DFT results

At the r²SCAN level, the Al-Si pair (AlGa–SiGa) in wurtzite gallium(III) nitride (P6_3mc, No. 186) (charge +1, Cs symmetry, local vibrational mode: the 7th highest of 9 found about its light atoms, in a phonon gap) (remark: further local modes may be missing) shows a share of the mode's kinetic energy (on the defect's Si) of 0.36, a share of the mode's kinetic energy (on an N 1.78 Å from the defect's Si, the highest in share of 3 such) of 0.11, a share of the mode's kinetic energy (on an N 1.79 Å from the defect's Si) of 0.08, a share of the mode's kinetic energy (on an N 1.78 Å from the defect's Si, the 2nd highest in share of 3 such) of 0.05, a share of the mode's kinetic energy (on an N 1.78 Å from the defect's Si, the 3rd highest in share of 3 such) of 0.04 and a share of the mode's kinetic energy (on the defect's Al) of 0.03.